DFT results

## Ta2O5 [Pmmn], (010) face, 6.6-Å-thick slab
PBE results
ionization energy: 5.6 eV

## TiSiO4 [Cmmm], (010) face, 9.5-Å-thick slab
PBEsol results
electron affinity: 6.8 eV

## WMoSe2Te2 [P-6m2], neutral native W interstitial (W_i), 24-atom supercell, elemental reference states
LDA results
remark: doubtful: it includes the strain energy of another functional's geometry
defect formation energy: 3.9 eV

## Sb2Te3 [R-3m], sheet, 3 layers
PBE+D3(BJ) results
cleavage energy: 0.5 J/m2

## HfPdSi [Pnma], (001) face, 11.3-Å-thick slab
LDA results
remark: doubtful: it includes the strain energy of another functional's geometry
surface energy: 2.8 J/m2

## Ag3NbTe3S [R3m]
PET-OMAD-S (machine-learned potential) results
volume: 30 Å³/atom

## orthorhombic RuB2, (100) face, 7.1-Å-thick slab
WC results
density of states within about 0.2 eV of the Fermi level: 0.289 states/eV per atom

## WMoTe4 [Cm], two-dimensional crystal, 1 ML
BLYP results
computed smallest direct gap: 1.167 eV